DFT results

compound	symmetry	case	functional	remark	result
tetragonal CuInSn	P42/mmc, #131	cell parameters taken from AuInSn	DFT-HSE06	-	calculated E_gap 0.00 eV
orthorhombic ScZrIr2	Cmmm, #65	-	r²SCAN+SOC	doubtful: it includes the strain energy of another functional's geometry	formation energy per atom -1.02 eV/atom